1. orthorhombic K2AgSb in Cmcm: r²SCAN+rVV10 field gradient Vzz (K) -1.00 ×10²¹ V/m², field gradient's asymmetry (K) 0.57, quadrupole coupling size (K) 1.46 MHz, highest NQR line (K) 0.767 MHz, field gradient Vzz (Ag) -18.6 ×10²¹ V/m², field gradient's asymmetry (Ag) 0.16
2. rhombohedral K3PbCe3S8 in R-3m: r²SCAN+rVV10 magnetisation 0.027 T, spin polarisation at Fermi level 100 %